We ran HSE06 on an O vacancy with 2 N in place of 2 O beside it near the interface of amorphous HfO2 on amorphous InGa3Zn2O8 (0.7 Å into the amorphous InGa3Zn2O8 from interface 1) (remark: one site in one model; a metastable level; the glass itself may hold the carrier; the defect moves or rebonds away from this site; includes a wider rearrangement of the stack; this method missed its lab check) and found that its thermodynamic transition level ε(+2/+1) relative to the valence band maximum of amorphous InGa3Zn2O8 is 2.56 eV and its thermodynamic transition level ε(+1/0) relative to the valence band maximum of amorphous InGa3Zn2O8 is 1.99 eV.
We ran HSE06 on r²SCAN+rVV10 geometries on tetragonal P42/nmc ZrO2 with N occupying 3.12% of anion sites and compensating V_O on 1.56% of O sites (pseudomorphic to the polar phase's (111) plane biaxially strained by +2%, adopting its own minimum-energy orientation, Zr32O61N2 cell) (remark: not checked against measurements; the tetragonal cell is distorted, and is tetragonal only on average) and found that its calculated VBM–CBM gap (counting any defect levels) is 4.99 eV.
We ran transition-state theory on rev-vdW-DF2 on a single Rh adatom on bare Ti-terminated TiN(111) (remark: the same calculation in r2SCAN+rVV10 missed its lab check on barriers; the program warned about an electronic state) and found that its rate constant k_hop(25 °C) per path, easiest direction is 5.1e+08 s⁻¹, its rate constant k_hop(100 °C) per path, easiest direction is 2.6e+09 s⁻¹, its rate constant k_hop(250 °C) per path, easiest direction is 1.7e+10 s⁻¹ and its rate constant k_hop(400 °C) per path, easiest direction is 4.7e+10 s⁻¹.
We ran LAK + Boltzmann transport with a constant mean free path on Ga6La (P4/nbm, tetragonal) (cell and coordinates from the r²SCAN meta-GGA) (remark: the same calculation in r2SCAN missed its lab check; so anisotropic that a polycrystal's value can lie far from the mean) and found that its n_H(295 K) from the magnitude of the mean Hall coefficient is 0.660 ×10²² cm⁻³ and its Hall mobility at 295 K divided by the mean free path in nm is 3.01 cm² V⁻¹ s⁻¹.